gaseous Co(allyl), name: (allyl)cobalt by CCSD(T)//ωB97X-D3(BJ) (remark: not checked against measurements) -> IP_vert 6.68 eV, adiabatic ionization energy 6.55 eV, EA_v 0.80 eV
single Cu adatom on the Ru(0001) surface whose outermost layer is one-quarter Pt by transition-state theory on PBEsol with r2SCAN+rVV10's prefactor (remark: not checked against measurements; the added element's arrangement is assumed) -> hop frequency per pathway in the easiest direction at 25 °C 5.8e+08 s⁻¹, hop frequency per pathway in the easiest direction at 100 °C 3e+09 s⁻¹, hop frequency per pathway in the easiest direction at 250 °C 1.9e+10 s⁻¹, hop frequency per pathway in the easiest direction at 400 °C 5.2e+10 s⁻¹
wurtzite GaN with Zn on 8.33% of the cation sites and Hf on 8.33% of the cation sites, stress-free, one quasi-random Ga40Zn4Hf4N48 cell by DFT-LDA (remark: not checked against measurements) -> a-axis lattice parameter 3.193 angstrom, cell length c 5.155 angstrom
gas-phase reaction BMe2(OEt) → BMe(OEt) + Me by PBE0-D3(BJ) -> initial-state B-C bond length for the ligand that is lost 1.576 angstrom, total WMBO to the leaving ligand 1.00, inverse compliance constant of the breaking bond 359 N/m, total Bader charge of the departing ligand in the reactant complex -0.67 e, vertical electronic dissociation energy (unrelaxed fragments) 482 kJ mol⁻¹